DFT results

We ran GW (G₀W₀@LDA) on YScAlN3 [P3m1] and found that its calculated smallest direct gap is 2.373 eV.